Crystal & Space group & System & Functional & Remark & Result \\
\hline
Ca2MnPt4Ga3 & P-4m2 & neutral N interstitial, 30-atom cell & DFT-PBEsol & doubtful: the result may have an error that comes from the set-up or the analysis & largest spin moment on one atom 3.596 μB \\
LaTaN2O & P21/m & (010) surface, 7.8 Å film & TM & - & electron affinity 1.97 eV \\
orthorhombic CoPt₂Cu₄(100) surface & Immm, No. 71 & 5.3 Å thick film & WC & - & density of states within about 0.2 eV of the Fermi level 0.850 states/eV per atom; spin polarisation near the Fermi level -65.48 %; largest spin moment on one atom 1.997 μB \\
AsSeCl & P3m1 & sheet, 2 layers & r²SCAN+D3(BJ) & - & hole mass (harmonic mean over directions) 0.794 m_e \\
MnSi₂ & - & slab cut parallel to the (001) plane, thickness ~15 Å, Ge replacing the outermost Si atoms & DFT (LDA) & - & calculated band gap 0.00 eV \\
CuZnBi & Cmcm & sheet, 1 layer & r²SCAN+D3(BJ) & doubtful & work function 3.94 eV \\
orthorhombic Y₆PdCu₅(010) surface & Cmmm, No. 65 & 14.6 Å thick film & DFT-r2SCAN & - & density of states within about 0.2 eV of the Fermi level 0.722 states/eV per atom \\
orthorhombic Mg₄STe₃ & Pmm2, No. 25 & - & DD-r²SCANH & - & calculated widest gap near the Fermi level 3.360 eV; calculated gap between filled and empty levels 3.360 eV \\
rhombohedral FeCo₅Pd(11-20) surface & R3m, No. 160 & 3.8 Å thick film & MACE-MPA-0 (machine-learned potential) & - & surface energy 2.18 J/m2 \\
Cd5ZnSe6 & P3m1 & - & DD-r²SCANH & - & calculated widest gap near the Fermi level 1.719 eV; calculated gap between filled and empty levels 1.719 eV \\
triclinic ScSeS(100) surface & P-1, No. 2 & 14.9 Å thick film & r²SCAN+SOC & doubtful: it includes the strain energy of another functional's geometry & surface energy 0.69 J/m2 \\
monoclinic SrGeV₂O₈(100) surface & C2/m, No. 12 & 4.2 Å thick film & DFT-HSE06 & - & calculated smallest direct gap 2.586 eV \\
rhombohedral MgSc₂GeO₆ & R3, No. 146 & Sb-for-Ge substitution, 14.3% Sb doping & CAM-B3LYP & doubtful & calculated widest gap near the Fermi level 4.436 eV \\
trigonal V₂Fe(11-20) surface & P-3m1, No. 164 & 8.1 Å thick film & HISS & doubtful: it includes the strain energy of another functional's geometry & surface energy 3.54 J/m2 \\
BaGaGeH & P3m1 & (11-20) surface, 4.3 Å film & HISS+SOC & - & calculated smallest direct gap 1.247 eV \\
trigonal CdHgSSe(11-20) surface & P3m1, No. 156 & 4.2 Å thick film & DFT (LDA) & - & surface energy 0.40 J/m2 \\